HSE06 hybrid DFT gives ordered Sb2Te0.5Se2.5 [R-3m] a theoretical VBM–CBM gap of 0.44 eV.